Simulation summary

crystal  symmetry  case  method  remark  result
monoclinic NbOBrI2  C2  point defect V_Br^×, 30-atom cell  GGA-PBEsol  -  net spin moment of the cell 1 μB
tetragonal MgC2 (magnesium acetylide)  P4_2/mnm  point defect Ir_Mg, 1 in 16  r²SCAN  -  net spin moment of the cell 1 μB
Zn7SSe6  Imm2  neutral Zn vacancy (site 2 of 4), 28-atom cell  vdW-DF-cx  doubtful  net spin moment of the cell 0.189 μB; largest spin moment on one atom 0.053 μB
monoclinic AlSCl  P2_1/m  point defect Hg_Al, 1 in 8  r²SCAN  -  net spin moment of the cell 0.999 μB; largest spin moment on one atom 0.446 μB
monoclinic Al2SnWO8  Cm  point defect Sb_Sn, 1 in 4  r²SCAN  -  net spin moment of the cell 1 μB; largest spin moment on one atom 0.361 μB
rhombohedral NaLa2FeO6  R-3  point defect Zr_La, 1 in 6  r²SCAN+rVV10  -  net spin moment of the cell 8 μB; largest spin moment on one atom 2.412 μB
trigonal K2SO3 (potassium sulfite)  P-3m1  point defect Ba_K (site 3 of 3), 1 in 12  MGGAC  -  net spin moment of the cell 1.002 μB; largest spin moment on one atom 0.101 μB
Ca2CdI6  C2/m  neutral Ca vacancy, 27-atom cell  r²SCAN+rVV10  -  net spin moment of the cell 2 μB; largest spin moment on one atom 0.358 μB
rock-salt strontium oxide  -  point defect Hf_Sr, 1 in 16  GGA-PBEsol  doubtful  net spin moment of the cell 0.444 μB; largest spin moment on one atom 0.010 μB
monoclinic ScGa3Al3N7  Cm  point defect Cd_Al (site 2 of 3), 1 in 9  r²SCAN+rVV10  -  net spin moment of the cell 1 μB; largest spin moment on one atom 0.426 μB
Cs2NaMnH6  P-3m1  neutral Cs vacancy, 30-atom cell  r²SCAN+SOC  -  net spin moment of the cell 7 μB; largest spin moment on one atom 2.469 μB; largest orbital moment on one atom, in size 0.012 μB
MgIn2Se4  I-4  Hg substituting for In (site 1 of 2), 1 in 10  r²SCAN  doubtful: the moment doesn't fit the electron count, so bands are partly filled on this k-mesh  net spin moment of the cell 0.783 μB; largest spin moment on one atom 0.086 μB
tetragonal Cr2AgSe4  I4_1/amd  point defect Cd_Ag, 1 in 4  HSE  -  net spin moment of the cell 21.79 μB; largest spin moment on one atom 3.146 μB
wurtzite InAs  P63mc  Bi substituting for In, 1 in 18  r²SCAN+D3(BJ)  doubtful  net spin moment of the cell 0.126 μB; largest spin moment on one atom 0.016 μB
orthorhombic Ga6N3P2As  C222  point defect Si_P, 1 in 4  r²SCAN  -  net spin moment of the cell 0.925 μB; largest spin moment on one atom 0.177 μB
rhombohedral InGaAl2O6  R-3  point defect Cd_In, 1 in 4  TASK  -  net spin moment of the cell 1 μB; largest spin moment on one atom 0.115 μB